Computed values

According to DFT (PBEsol), hexagonal YPtP (P6̄m2, no. 187) has a coherence length without defects of 870 nm, a product of λ and the phonons' mean square energy of 160 meV², a London penetration depth without defects of 56 nm and a logarithmic mean energy of the phonons that couple of 13.3 meV.